DFT results

At the RPBE level, Ti$_{4}$N$_{5}$ (P$\bar{1}$, #2) (slab: large) (remark: −0.14 eV on another face) shows a hydrogen adsorption energy minus chlorine adsorption energy calculated with the RPBE functional of 0.28 eV.